Calculated properties

CsOsF$_{6}$ (caesium hexafluoroosmate(V)) (R-3m), strained +1.2% in shear between [1-100] and [11-20] by PBEsol+SOC => maximum site-projected spin moment 2.024 Bohr magnetons, largest orbital moment magnitude on any atom 0.146 Bohr magnetons
Ga$_{2}$Al$_{2}$BAs$_{5}$ (R3m) by MGGAC => calculated smallest direct gap 0.966 eV
TaVRu$_{2}$ (P4/mmm) by DFT (LDA) => volume per atom 14.1 Å3/atom
Ni3Sn (I4/mmm) by DFT-r2SCAN => density of electronic states g(E) within roughly 0.2 eV on either side of the Fermi level 0.613 states/eV per atom, avg. Fermi velocity v$_{F}$ 4.134 10⁵ m/s, direction-averaged Drude plasma frequency 5.161 eV, free-carrier plasma energy in the ab plane 4.392 eV, c-axis unscreened plasma energy 6.430 eV, ρ$_{0λ}$ averaged over transport directions 9.346 10⁻¹⁶ Ω m²
InAl$_{3}$P$_{3}$Sb (Pmm2), (001) plane strained biaxially by -1.5% by PET-OMAD-S (machine-learned potential) => wavenumber of the lowest-lying optical phonon at the Brillouin zone centre (negative if imaginary) 59.94 cm⁻¹
Bi3SbS4F4 (Pm) by DFT (LDA) (remark: doubtful) => hole effective mass (harmonic mean over directions) 1.089 m0
ordered SrBr$_{0.75}$Cl$_{1.25}$ (Pm) by DSH => calculated smallest direct gap 8.044 eV
SrAl$_{2}$Te$_{4}$ (P4/nbm), (110) plane strained biaxially by -3% by DFT-r2SCAN (remark: without LO-TO splitting) => maximum zone-center phonon frequency (no LO-TO splitting) 378 cm⁻¹
gamma-trigermanium tetranitride, uniaxially strained by +2% along [001], zero transverse strain by DFT-r2SCAN => σ$_{uniaxial}$ (tensile > 0) 7.607 GPa
BeCd$_{3}$Se$_{4}$ (I-42m) by DFT-PBEsol => elastic modulus C$_{13}$ 49.00 GPa, elastic modulus C$_{33}$ 74.15 GPa, elastic modulus C$_{44}$ 28.67 GPa, ν$_{VRH}$ 0.337, polycrystalline longitudinal sound velocity 3.934 km s⁻¹, transverse elastic wave velocity in the polycrystal 1.950 km s⁻¹
SrCu$_{4}$P$_{2}$ (R-3m) by DFT-PBEsol => density of electronic states g(E) within roughly 0.2 eV on either side of the Fermi level 0.238 states/eV per atom, G$_{H}$ 32.37 GPa, Hill-averaged Young's modulus 87.76 GPa, elastic modulus C$_{11}$ 189.8 GPa, elastic modulus C$_{12}$ 86.32 GPa, elastic modulus C$_{13}$ 54.62 GPa
CuAgZnSnS$_{4}$ (I-4) by DFT-r2SCAN => wavenumber of the lowest-lying optical phonon at the Brillouin zone centre (negative if imaginary) 53.52 cm⁻¹